compound	space group	functional	shortest distance from Cr to its first shell of neighbours [Å]	longest distance from Cr to its first shell of neighbours [Å]
NaCrTiS4	Cm	HSE06	2.404	2.422